Computed values

Compound & Case & Functional & Remark & Energy required for removal at the least strongly held site found, any ligands being taken from the surface [eV] \\
\hline
Ir(100) slab, initially bare, with O surface coverage of 13.6 atoms per square nanometre & removal of one surface atom as IrO2(g), 1.18 nm² slab cell & r2SCAN+rVV10 & not checked against measurements; an upper bound & 5.39 \\
initially bare tetragonal SrTiO3(001), TiO2-ended, after replacing 9.9 O per nm² by 2 F each & removal of one surface atom as SrF2(g), 1.21 nm² cell & r2SCAN+rVV10 & not checked against measurements; a rebuilt layer, which a real surface needn't reach; an upper bound; the slab may be too thin & 4.63 \\
GaN(0001) with every outermost Ga singly capped (NH$_{2}$:NH$_{3}$ = 3:1), after adsorptive uptake of 1.9 HCl nm⁻² & removal of one surface atom as NH3(g), 1.05 nm² slab cell & r2SCAN+rVV10 & not checked against measurements; a rebuilt layer, which a real surface needn't reach; an upper bound; the polar slab has an unscreened field & 0.50 \\
initially bare Cu$_{2}$O(111) surface at HBr coverage of 0.8 nm⁻² & removal of one surface atom as CuBr(g), 1.24 nm² slab cell & rev-vdW-DF2//r2SCAN+rVV10 & not checked against measurements; a rebuilt layer, which a real surface needn't reach; an upper bound; its electronic state is in doubt & 3.14 \\
rearranged F-containing amorphous Al$_{2}$O$_{3}$ after adsorption of 5.4 HF/nm² & removal of one surface atom as AlF3(g), 1.11 nm² slab cell & RPBE//r2SCAN+rVV10 & not checked against measurements; a rebuilt layer, which a real surface needn't reach; an upper bound; one patch of a glass that a learned potential made & 2.42 \\
initially clean, unterminated 4H-SiC(11$\bar{2}$0) after adsorbing 29.8 nm⁻² of H & removal of one surface atom as CH4(g), 1.07 nm² slab cell & HSE06//r2SCAN+rVV10 & not checked against measurements; a rebuilt layer, which a real surface needn't reach; an upper bound & 2.06 \\
initially bare bixbyite Y2O3(111), after replacing 3.1 O per nm² by 2 Br each & removal of one surface atom as YBr3(g), 1.94 nm² cell & r2SCAN+rVV10 & not checked against measurements; a rebuilt layer, which a real surface needn't reach; an upper bound & 7.49 \\
Ag(111) slab, initially bare, with S surface coverage of 6.9 atoms per square nanometre & removal of one surface atom as Ag(g), 0.86 nm² slab cell & r2SCAN+rVV10 & not checked against measurements; a rebuilt layer, which a real surface needn't reach; an upper bound & 3.19 \\
monolayer H-terminated Ge(110) (one H per top Ge atom) after adsorbing 2.2 HCl molecules per nm² & removal of one surface atom as GeCl2(g), 1.36 nm² slab cell & HSE06//r2SCAN+rVV10 & not checked against measurements; a rebuilt layer, which a real surface needn't reach; an upper bound & 3.14 \\
clean InP(110) surface after uptake of 2.7 Cl atoms/nm² & removal of one surface atom as InCl3(g), 1.47 nm² slab cell & HSE06//r2SCAN+rVV10 & not checked against measurements; a rebuilt layer, which a real surface needn't reach; an upper bound & 4.51 \\
initially bare Au(100), after adsorbing 23.8 H per nm² & removal of one surface atom as AuH2(g), 1.34 nm² cell & rev-vdW-DF2//r2SCAN+rVV10 & not checked against measurements; a rebuilt layer, which a real surface needn't reach; an upper bound & 2.37 \\
bare buckled-dimer Si(100), p(2×2) cell, following sulfur adsorption to 3.4 × 10¹⁴ cm⁻² & removal of one surface atom as SiS(g), 1.18 nm² slab cell & rev-vdW-DF2//r2SCAN+rVV10 & not checked against measurements; a rebuilt layer, which a real surface needn't reach; an upper bound & 3.92 \\
surface of amorphous InGaZnO$_{4}$, initially clean, on which O atoms at an areal density of 6.0 nm⁻² have each been replaced with 2 Cl & removal of one surface atom as InCl3(g), 1.16 nm² slab cell & r2SCAN+rVV10 & not checked against measurements; a rebuilt layer, which a real surface needn't reach; an upper bound; one patch of a glass that a learned potential made & 0.98 \\
HF-covered fluorinated anatase TiO$_{2}$(001) (4.7 terminal F and 6.2 adsorbed HF per nm²) & removal of one surface atom as H2O(g), 1.28 nm² slab cell & RPBE//r2SCAN+rVV10 & not checked against measurements; a rebuilt layer, which a real surface needn't reach; an upper bound & 0.56 \\
initially bare Si$_{0.5}$Ge$_{0.5}$(100)-p(2×2) with buckled dimers after adsorption of 13.1 O per nm² & removal of one surface atom as Ge(g), 1.23 nm² slab cell & HSE06//r2SCAN+rVV10 & not checked against measurements; a rebuilt layer, which a real surface needn't reach; an upper bound; one random arrangement of the alloy & 4.11 \\
AlN(10$\bar{1}$0):NH$_{2}$,H (one NH$_{2}$ per top Al, one H per top N) + 8.6 HF nm⁻² & removal of one surface atom as AlF3(g), 0.93 nm² slab cell & rev-vdW-DF2//r2SCAN+rVV10 & not checked against measurements; a rebuilt layer, which a real surface needn't reach; an upper bound & 4.11 \\
Nb(110) slab, initially bare, with F surface coverage of 1.1 atoms per square nanometre & removal of one surface atom as Nb(g), 0.92 nm² slab cell & RPBE//r2SCAN+rVV10 & not checked against measurements; an upper bound & 7.31 \\
siloxane-bridged (0001) surface of α-quartz SiO$_{2}$, initially bare, after substitution of 2 Cl for each of 3.5 O atoms per nm² & removal of one surface atom as SiCl4(g), 1.44 nm² slab cell & HSE06//r2SCAN+rVV10 & not checked against measurements; a rebuilt layer, which a real surface needn't reach; an upper bound & 5.57 \\